compound  symmetry  system  theory  remark  shortest distance from Co to the nearest Co [Å]  shortest distance from Co to the nearest Si [Å]  shortest distance from Si to the nearest Si [Å]
CoSi₂  Fm-3m  Si randomly substituted for Co, 36% of Co sites, equivalent to 12.1 per 100 total lattice sites  GGA-PBEsol  a cell changed shape, which a film might not allow  3.70  2.23  2.33
CoSi  P213  antisite disorder, long-range order parameter 0.50, where 1 is ordered and 0 random, begun with parallel moments  GGA-PBEsol  the lattice partly rebuilt itself on relaxing; a cell changed shape, which a film might not allow; not fully relaxed  2.29  2.12  2.32